amorphous In-Ga-O with In:Ga = 1:5, Ga atom (bonded to 5 O at 1.83 to 2.19 Å), defect-free quenched configuration #3
functional: LAK on r2SCAN geometries
remark: such values missed their lab check; a learned potential made the glass
gallium-71 quadrupolar coupling C_Q: 18.6 MHz